| Crystal | Case | Functional | Remark | Quadrupole coupling C_Q of ⁶⁷Zn [MHz] |
|---|---|---|---|---|
| amorphous InGaZnO4 | Zn atom (bonded to 5 O; to 4 O without the defect; 3.96 Å from the defect) at an O vacancy holding one H (charge -1; as H on metal; the missing O was bonded to 1 Ga and 2 Zn; nearest metals Ga at 1.8 Å, Zn at 2.1 Å, In at 2.5 Å, Zn at 3.0 Å and Zn at 3.4 Å) | LAK on r2SCAN geometries | such values missed their lab check; a learned potential made the glass; metals trap two of the electrons, and in HSE06 such forms are almost never as stable as charge +1; includes a lasting rearrangement of the glass; the sign means little, as η is near 1 | 30.1 |